First-principles data

We ran one-shot HSE06 on r2SCAN+rVV10 orbitals and geometries on a substrate-free ultrathin film of anatase-type TiO₂ (parent space group I41/amd, (112) orientation, 6 cation layers) (exchange of one O for 2 F on both faces, 1 per face per 29 Å² cell) (remark: this method missed its lab check; the k-mesh can miss a band edge) and found that its ionisation energy (from the bulk band edge, mean of both faces) is 9.48 eV.
We ran one-shot HSE06 on r2SCAN+rVV10 orbitals and geometries on a substrate-free HfO₂ film 6 cation layers thick, cut parallel to the (101) plane of the tetragonal P42/nmc crystal (indexed on a 3.6 × 3.6 × 5.2 Å cell, bare, doped with 1 Nb for Hf and 1 N for O per 45 Å² cell, dopants in the middle layers) (remark: not checked against measurements; the doped film is only metastable; the k-mesh can miss a band edge) and found that its ionisation energy (face with the higher vacuum level) is 7.85 eV, its ionisation energy (face with the lower vacuum level) is 7.82 eV, its electron affinity (face with the higher vacuum level) is 2.85 eV, its electron affinity (face with the lower vacuum level) is 2.81 eV and its theoretical band gap (counting any surface states) is 5.0 eV.
We ran one-shot HSE06 on r2SCAN+rVV10 orbitals and geometries on a free-standing (111) film of 5 cation layers cut from cubic (Fm-3m) ZrO2 (bare, held to its symmetry) (remark: not checked against measurements; keeps its phase only while its symmetry is held; the k-mesh can miss a band edge) and found that its ionisation energy (mean of both faces) is 7.92 eV, its electron affinity (mean of both faces) is 2.67 eV and its theoretical band gap (counting any surface states) is 5.2 eV.
We ran r2SCAN+rVV10 on an isolated slab with 6 metal-atom layers built from bulk ferroelectric Pca21 Hf₀.₅Zr₀.₅O₂ in the (010) orientation (-1.5% in-plane biaxial strain, no adsorbates, polar axis along [001], Hf and Zr on alternating planes) (remark: not checked against measurements; the k-mesh can miss a band edge) and found that its ionisation energy (mean of both faces) is 7.38 eV, its electron affinity (mean of both faces) is 3.08 eV and its theoretical band gap (counting any surface states) is 4.3 eV.
When a slab model of the antipolar orthorhombic Pbca HfO₂ (100) surface (free-standing, 6 cation layers) (Miller indices refer to a 10.0 × 5.2 × 5.0 Å cell, 1 O per 26 Å² cell on each surface replaced by 2 F each) is calculated with r2SCAN+rVV10 (remark: the same calculation in HSE06 missed its lab check; the k-mesh can miss a band edge), the ionisation energy (from the bulk band edge, mean of both faces) is 9.21 eV.
We ran r2SCAN+rVV10 on an isolated slab with 6 metal-atom layers built from bulk ferroelectric Pca21 HfO₂ in the (001) orientation (polar c axis, 1×2 supercell, 2 OH⁻ adsorbed on the positive surface and as many H⁺ on the negative, 2 La substituting for Hf and 1 O vacancy, all per 52 Å² cell, dopants in the central layers) (remark: not checked against measurements; the doped film is only metastable; sensitive to the arrangement of H; the k-mesh can miss a band edge) and found that its ionisation energy (polarization's positive face) is 6.56 eV, its ionisation energy (polarization's negative face) is 7.02 eV, its electron affinity (polarization's positive face) is 2.36 eV, its electron affinity (polarization's negative face) is 2.82 eV and its theoretical band gap (counting any surface states) is 4.2 eV.
When a free-standing (11-20) film of 7 cation layers cut from wurtzite (P63mc) AlN (bare) is calculated with r2SCAN+rVV10 (remark: the same calculation in HSE06 missed its lab check; the k-mesh can miss a band edge), the ionisation energy (from the bulk band edge, mean of both faces) is 6.26 eV.
We ran one-shot HSE06 on r2SCAN+rVV10 orbitals and geometries on a free-standing (001) film of 10 cation layers cut from α-PbO2-type (Pbcn) GeO2 (indexed on a 4.3 × 5.3 × 4.8 Å cell, bare) (remark: this method missed its lab check; the k-mesh can miss a band edge) and found that its ionisation energy (from the bulk band edge, mean of both faces) is 8.96 eV.
We ran r2SCAN+rVV10 on a free-standing (100) film of 6 cation layers cut from β (C2/m) Ga2O3 (indexed on a 12.2 × 3.0 × 5.8 Å cell, in-plane lattice relaxed, with areas as cut, bare) (remark: not checked against measurements; the k-mesh can miss a band edge) and found that its ionisation energy (mean of both faces) is 7.39 eV, its electron affinity (mean of both faces) is 4.41 eV and its theoretical band gap (counting any surface states) is 3.0 eV.
We ran r2SCAN+rVV10 on an unsupported monoclinic θ-Al₂O₃(-201) film (C2/m, 10 cation layers) (indices based on a 11.8 × 2.9 × 5.6 Å unit cell, bare surfaces) (remark: the same calculation in HSE06 missed its lab check; the k-mesh can miss a band edge) and found that its ionisation energy (from the bulk band edge, mean of both faces) is 8.36 eV.
When a free-standing (101) film of 6 cation layers cut from tetragonal (P42/nmc) ZrO2 (indexed on a 3.6 × 3.6 × 5.2 Å cell, bare, doped with 1 Si for Zr per 45 Å² cell, dopants in the second cation layer) is calculated with one-shot HSE06 on r2SCAN+rVV10 orbitals and geometries (remark: not checked against measurements; the k-mesh can miss a band edge), the ionisation energy (face near the dopants) is 8.01 eV, the ionisation energy (far face) is 7.89 eV, the electron affinity (face near the dopants) is 2.50 eV, the electron affinity (far face) is 2.38 eV and the theoretical band gap (counting any surface states) is 5.5 eV.